At the r2SCAN+rVV10//rev-vdW-DF2 level, the reaction N2H4* → 2 NH2* on Mo(110) precovered with 12.5 CO per nm² (1.12 nm² cell) (remark: the same calculation in rev-vdW-DF2 missed its lab check on clean surfaces' barriers; any barrier to entering the layer is left out) shows a saddle-point energy with respect to the gaseous reactant of -0.57 eV.

According to optB88-vdW//rev-vdW-DF2, CH3CH2I* → CH3CHI* + H* on Rh(111) with 2.5 nm⁻² of preadsorbed N,N'-dimethylacetamidinate (1.57 nm² cell, Me-amd: N,N'-dimethylacetamidinate) (remark: the same calculation in rev-vdW-DF2 missed its lab check on clean surfaces' barriers; the barrier may be too high, as the path starts above the reactants' lowest state; any barrier to entering the layer is left out) has a saddle-point energy with respect to the gaseous reactant of 0.15 eV.

At the r2SCAN+rVV10//rev-vdW-DF2 level, the reaction Ru(EtCp)(dmpd)* → Ru(EtCp)* + dmpd* on Ru(0001) precovered with 7.5 CO per nm² (1.59 nm² cell, dmpd: 2,4-dimethylpentadienyl) (remark: the same calculation in rev-vdW-DF2 missed its lab check on clean surfaces' barriers; the barrier may be too high, as the path starts above the reactants' lowest state; any barrier to entering the layer is left out; DFT didn't follow the whole path) shows a saddle-point energy with respect to the gaseous reactant of -0.62 eV.

At the rev-vdW-DF2 level, IrCl(CO)3(ads) → IrCl(CO)2(ads) + CO(ads) on B-covered Ir(111), initial B coverage 21.3 atoms nm⁻² (surface cell area 1.03 nm²) (remark: this method missed its lab check on clean surfaces' barriers; the barrier may be too high, as the path starts above the reactants' lowest state; the search may have missed a lower arrangement of the layer) shows a saddle-point energy with respect to the gaseous reactant of -1.38 eV and a coverage-induced shift of the transition-state energy from its clean-surface value, both relative to the gas phase of 1.93 eV.